Simulation summary

r²SCAN+rVV10 run on α-cristobalite SiO2(101) with 4.9 Si-H per nm², etch step (*O)3SiH + HF(g) → (*O)2SiHF + *OH (HF breaking the Si-O back bond), 1.63 nm² cell (remark: charges from the smooth valence density) finished: transition-state Bader charge summed over all atoms of the incoming gas = -0.11 e, overall Bader (AIM) charge on the atoms of gas-phase origin with the products adsorbed on the surface = -0.17 e
r²SCAN+rVV10 run on β-Si3N4(0001) with a mixed termination of 6.0 NH2 nm⁻² and 6.0 NH nm⁻², etch step (*N)2(*NH)SiF + PF5(g) → (*N)2SiF2···*NH(PF4) (PF5 adding across the Si-N back bond (to *NH)), 1.50 nm² supercell (remark: other bonds change too; the saddle covers only a later part of the step; charges from the smooth valence density) finished: transition-state Bader charge summed over all atoms of the incoming gas = -0.32 e
r²SCAN+rVV10 run on bare MgO(100), etch step SOCl2(g) → Cl (on 1 Mg) + SOCl (on 2 Mg and 1 O) (SOCl2 breaking its S-Cl bond), 1.41 nm² cell (remark: charges from the smooth valence density) finished: transition-state Bader charge summed over all atoms of the incoming gas = -0.49 e, overall Bader (AIM) charge on the atoms of gas-phase origin with the products adsorbed on the surface = -0.41 e